Simulation summary

Compound  Space group  Functional  Remark  Top optical phonon [cm-1]
orthorhombic CaMg5Ta2O2N6  Imm2  DFT-r2SCAN  without LO-TO splitting  808